DFT results

1. Na3O6SbSr2 [Fddd, no. 70]: r2SCAN meta-GGA formation energy -2.2 eV/atom
2. Ag2Te3O8 [P-1]: r2SCAN meta-GGA calculated band gap 2.4 eV
3. BaN2Ti [P4/nmm, no. 129]: r2SCAN+rVV10 formation energy -1.6 eV/atom
4. (001)-oriented AlPt7 surface [P4/mbm, no. 127]: r2SCAN meta-GGA surface energy 2.0 J/m2